Calculated properties

compound	space group	case	method	remark	result
ZrCl4 adsorbed on bare cubic TaN(100), distorted	-	coverage 0.65 per nm², intact	r2SCAN+rVV10	the thin slab distorts; the surface is metastable, as it has a lower form	net Bader charge of the adsorbate -0.94 e; Φ(with adsorbate) − Φ(without adsorbate) 0.33 eV
α-AlF3(01-12) with an added AlF3 monomer	-	reaction AlCl2* + F* → AlFCl2(g) at the added Al atom (originally bonded to 5 F), 1.92 nm² cell	ωB97M-V//r2SCAN+rVV10	not checked against measurements; a state may be metastable	energy cost of releasing the etch product from the surface into the gas phase 3.05 eV
hydroxylated anatase TiO2(001), with 4.7 terminal OH per nm²	-	C atom (in C2F3O2; bonded to 3 F and C) of the adsorbed product of the step OH* + CF3COOH → O2CCF3* + H2O, coverage 0.78 per nm²	r2SCAN ΔSCF on r2SCAN+rVV10 geometries	its lab check passed, but had no case like this; the real surface's full reconstruction is left out; the product may have lower forms	BE(C 1s) relative to E_vac of the surface prior to adsorption (single-line experimental calibration) 297.60 eV
amorphous mixed oxide of indium, gallium and zinc in the atomic proportions 4:1:1	-	O atom (bonded to 2 In, 1 Ga and 1 Zn; 2.77 Å from the defect) at an O vacancy holding one H (charge -1; as H on metal; the missing O was bonded to 1 In and 2 Ga; nearest metals Zn at 1.7 Å, In at 1.8 Å, In at 2.3 Å, In at 2.4 Å and Ga at 3.5 Å)	HSE06 on r2SCAN geometries	such values missed their lab check; a learned potential made the glass; metals trap two of the electrons, and in HSE06 such forms are almost never as stable as charge +1	¹⁷O QCC (C_Q) 3.37 MHz
amorphous In-Ga-Zn oxide (In:Ga:Zn = 2:1:1)	-	In atom (with a share of the trapped electrons; neighbours O at 2.11, 2.18, 2.26 and 2.40 Å; nearest metal In at 3.18 Å; 1.63 Å from the defect) at an O vacancy (charge 0; the missing O was bonded to 2 In and 1 Ga; nearest metals In at 1.6 Å, In at 1.8 Å, In at 2.7 Å, Ga at 2.8 Å and Ga at 3.4 Å)	r2SCAN	not checked against measurements; a learned potential made the glass; with the core hole its sign may differ	initial-state indium 1s core-electron binding energy minus its mean value in the film without defects 0.34 eV; In 1s BE shift (initial state only, same atom, defective minus pristine) 0.48 eV
one Fe atom on free-standing monolayer 1H-MoS2 with O in place of both S atoms of one column	-	-	HSE06+rVV10 on r2SCAN+rVV10 geometries	not checked against measurements	through-plane migration barrier across the sheet from the landing site 3.03 eV
amorphous InGaZnO4	-	O atom (bonded to 2 In, 1 Ga and 1 Zn; to 1 In, 1 Ga and 2 Zn without the defect; 2.81 Å from the defect) at interstitial H (charge -1; as H on metal; nearest metals In at 1.9 Å, In at 1.9 Å, Ga at 2.8 Å, Ga at 2.8 Å and Zn at 3.2 Å)	r2SCAN	not checked against measurements; a learned potential made the glass; usually not the lowest form at this charge; includes a lasting rearrangement of the glass; without the cell's charged background, about 0.2 eV higher per unit of positive charge; with the core hole its sign may differ	initial-state oxygen 1s core-electron binding energy minus its mean value in the film without defects -0.20 eV; O 1s BE shift (initial state only, same atom, defective minus pristine) 0.06 eV
amorphous mixed oxide of indium, gallium and zinc in the atomic proportions 3:1:2	-	hydroxyl's O at interstitial H (charge +1)	r2SCAN ΔSCF	a learned potential made the glass; some sites aren't minima in HSE06; some sites include a lasting rearrangement of the glass	O 1s XPS BE shift variability between sites (1 SD, n = 22) 0.35 eV
the aqueous cleavage of the Ge-Si bond of Ge(SiH3)(OH)2-SiH3 (a cluster model of SiGe) by water (helped by ethylenediamine)	-	3 further explicit waters, etchant at 1 mol/L, associative path	ωB97M-V/SMD//B3LYP-D4	this method missed its lab check; ωB97M-V's barriers for Ge and SiGe are far above those from measured etch rates	gas-phase ΔE_el part of the activation Gibbs energy at 25 °C 54.2 kJ/mol; continuum solvation component of the Gibbs free energy barrier at 25 °C -19.2 kJ/mol; ZPE part of the Gibbs barrier (25 °C) 6.8 kJ/mol; thermal enthalpy correction to ΔG‡ (excluding ZPE) at 25 °C 1.0 kJ/mol; entropic contribution (−TΔS‡) to the Gibbs free energy of activation at 25 °C 50.9 kJ/mol
TiAl	P4/mmm	N trapped at a vacancy of Al	RPBE on rescaled r2SCAN geometries	not checked against measurements; run without spin, though r2SCAN would give the crystal moments	log₁₀ c_v for 50% N trapping at 100 °C (c_v in vacancies per host atom) -10.6; log₁₀ c_v for 50% N trapping at 400 °C (c_v in vacancies per host atom) -6.1; log₁₀ c_v for 50% N trapping at 800 °C (c_v in vacancies per host atom) -4.1
Ta at the Σ11 (332)[1-10] STGB in bcc Mo	-	one solute atom per 0.93 nm²	r2SCAN	only its sign was checked against measurements	Rice-Wang strengthening energy per solute atom (positive = strengthening, negative = embrittling), solute in its most stable site on either fracture surface 0.11 eV; W_sep(segregated) − W_sep(clean), solute at the lowest-energy site on either fracture surface 0.02 J/m^2
Ge–O bond cleavage in Ge(OH)2F-OGe(OH)3 (a cluster model of GeO2) by HF together with H3O⁺ in aqueous solution	-	3 further explicit waters, etchant at 1 mol/L, its parts already together, associative path	r2SCAN-D4/SMD//B3LYP-D4	this method missed its lab check; the change with temperature is unreliable	log10 of the Eyring rate constant per bond (s⁻¹) at 80 °C and 1 M preassociated etchant 7.7
TiN(111) capped by 1 ML O in the next-layer N positions, with one in three O bearing H	-	reaction O-H* + CoCp2 → O-Co(C5H5)* + CpH (CoCp2 = bis(cyclopentadienyl)cobalt), 0.93 nm² cell	RPBE//r2SCAN+rVV10	r2SCAN+rVV10 missed its lab check on barriers; from a constrained structure, not a true saddle	activation energy from the adsorbed state 0.73 eV; transition-state energy referenced to the reactants at infinite separation 0.79 eV
(2,4-dimethylpentadienyl)(ethylcyclopentadienyl)ruthenium adsorbed on bare β-Mo2N(001)	-	coverage 0.69 per nm², intact	r2SCAN+rVV10	partly dissociated, with a bond stretched by over 18%; the surface is metastable, as it has a lower form	net Bader charge of the adsorbate -1.43 e; Φ(with adsorbate) − Φ(without adsorbate) -0.65 eV
reaction AlH(hfac)* → Al(hfac)* + H* on Al-terminated θ-CuAl2(001)	-	hfac: hexafluoroacetylacetonate	r2SCAN+rVV10//rev-vdW-DF2	this method puts whole depositions too far uphill	reaction energy relative to isolated adsorbed species, without coadsorbate interactions 0.74 eV
the gas-phase reaction GeMe3Et → GeMe3 + Et	-	-	a collision-limit estimate on ωB97M(2)//PBE0-D3(BJ)	not checked against measurements	log10 k_∞ (s⁻¹), upper bound, 200 °C -16.5; log10 k_∞ (s⁻¹), upper bound, 300 °C -10.2; log10 k_∞ (s⁻¹), upper bound, 400 °C -5.8
Ru in place of one Si atom in the top plane of the Si-terminated PtSi(011) surface	-	axes b < a < c, Ru relaxes off the site	RPBE on rescaled rev-vdW-DF2 geometries	the same calculation in rev-vdW-DF2 missed its lab check on pure metals	E_f(Ru_Si) with respect to solid Ru and Si 1.99 eV; E_segr from a like site at 5.1 Å depth to this site (negative if exothermic) -0.34 eV
cleavage of the SiH-Si bond beneath the dimer of the H-capped Si9 cage model of Si(100) by OH⁻ in water	-	3 further explicit waters, etchant at 1 mol/L, associative path	PBE0-D3(BJ)/SMD//B3LYP-D4	this method missed its lab check	Gibbs free energy change from the separated reactants to the product complex at 25 °C -45.5 kJ/mol
OH-terminated α-Al2O3(0001) with 15.3 bridging OH nm⁻²	-	band of the bend of OH bonded to two Al (the 2nd highest in wavenumber of 3 such; 2 modes per cell) at the reacting site before the step O-H* + SiMe3(NMe2) → O-SiMe3* + HNMe2, 1.4 nm² cell	rev-vdW-DF2	not checked against measurements; less sure, as it couples to atoms that were held	I_IR per cell (E ⊥ surface) 4.9 km/mol
unimolecular gas-phase decomposition of MnH(CO)3 to MnH(CO)2 + CO	-	-	PBE0-D3(BJ)//ωB97X-D3(BJ)	not checked against measurements; a ground state's spin is unsure	bond dissociation energy (BDE) at 0 K 1.08 eV
amorphous mixed oxide of indium, gallium and zinc in the atomic proportions 2:1:3	-	Zn atom (neighbours O at 1.90, 1.92 and 1.94 Å; nearest metal In at 2.64 Å; 3.81 Å from the defect) at an O vacancy (charge +1; the missing O was bonded to 3 In and 1 Zn; nearest metals In at 2.3 Å, In at 2.4 Å, Zn at 2.5 Å, In at 2.8 Å and Ga at 3.0 Å)	LAK on r2SCAN geometries	a learned potential made the glass; this form is never the stable one in HSE06	integrated s spin density within the atom's PAW sphere 0.005 electrons; p-electron spin moment of the atom within its PAW sphere 0.035 electrons; d component of the site-projected spin magnetisation (PAW sphere) 0.033 electrons
single gas-phase pair of neutral Be and Sb atoms	-	lowest electronic state found, head-on collision, by centre-of-mass energy	scalar-relativistic CCSD(T)	not checked against measurements	closest-approach distance at 1 eV 1.796 Å; closest-approach distance at 3 eV 1.646 Å; closest-approach distance at 10 eV 1.400 Å; closest-approach distance at 30 eV 1.103 Å; closest-approach distance at 100 eV 0.810 Å; closest-approach distance at 300 eV 0.587 Å
adsorbed Ru monomer on the clean (0001) surface of beta-Si3N4	-	-	rev-vdW-DF2	the same calculation in r2SCAN+rVV10 missed its lab check on barriers; assumes that the spin changes freely along the path; the surface is metastable, as it has a lower form	activation energy for adatom hopping along the easiest direction 2.181 eV
reaction Rh(cod)* → Rh* + cod* on Rh(211)	-	cod: 1,5-cyclooctadiene	optB88-vdW//rev-vdW-DF2	the same calculation in rev-vdW-DF2 missed its lab check; DFT didn't follow the whole path	forward barrier E_a,fwd, referenced to the adsorbed reactant 1.47 eV
elemental tantalum (Ta)	Im-3m	suspended (110)-oriented film, 1.87 nm in thickness,, 8 atomic layers	RPBE on rescaled r2SCAN geometries	this method missed its lab check on elements' work functions	Φ 4.60 eV
unsupported 6-cation-layer Hf0.5Zr0.5O2 (001) slab cleaved from the antipolar Pbca phase	-	indexed on a 10.0 × 5.2 × 5.1 Å cell, Hf and Zr in alternate planes, at -1.5% biaxial strain, bare	r2SCAN+rVV10	not checked against measurements	CN_eff (cation layer 1 from the surface, two-face average) 5.6; CN_eff (cation layer 2 from the surface, two-face average) 6.7; CN_eff (cation layer 3 from the surface, two-face average) 6.8
aniline adsorbed on bare CoSi2(111), ending in a Si-Co-Si trilayer	-	coverage 0.91 per nm², intact	vdW-DF2	not checked against measurements	E_ad (negative values indicate attraction to the surface) -0.65 eV
gaseous SeH(NEtMe)	-	name: (ethylmethylamido)hydridoselenium	ωB97M-V//ωB97X-D3(BJ)	not checked against measurements; the ion is at best metastable	IP_ad 7.60 eV
gaseous WFCl4	-	name: tetrachlorofluorotungsten	ωB97X-D3(BJ)	-	ZPE correction 0.212 eV; lowest harmonic vibrational frequency 78 cm^-1; highest vibrational frequency in the harmonic approximation 720 cm^-1
In-Zn-O in the amorphous phase (In:Zn at. ratio 1:1)	-	In atom (bonded to 5 O; 3.23 Å from the defect) at an O vacancy holding two H (charge +2; as one H on metal and a hydroxyl; the missing O was bonded to 2 In and 1 Zn; nearest metals Zn at 1.9 Å, In at 2.0 Å, In at 2.3 Å, In at 3.2 Å and In at 3.4 Å)	LAK on r2SCAN geometries	such values missed their lab check, which had only other elements; a learned potential made the glass; the sign means little, as η is near 1	¹¹⁵In C_Q 253 MHz
amorphous In-Ga oxide (In:Ga = 1:5)	-	O atom (bonded to 1 In and 2 Ga at 1.86 to 2.14 Å), defect-free, quenched sample 2	r2SCAN with semicore states	such values missed their lab check; a learned potential made the glass; the sign means little, as η is near 1	¹⁷O QCC (C_Q) 5.57 MHz
SiH2 adsorbed on a free monolayer of MoS2	-	coverage 0.72 per nm², intact	r2SCAN+rVV10	-	surface deformation energy 0.02 eV; adsorbate distortion energy 0.03 eV; adsorbate-surface interaction energy E_int at the adsorbed geometry -1.27 eV; change in nonlocal dispersion energy on adsorption -0.19 eV; change in zero-point vibrational energy on adsorption 0.10 eV; highest harmonic vibrational frequency of the adsorbate 2060 cm^-1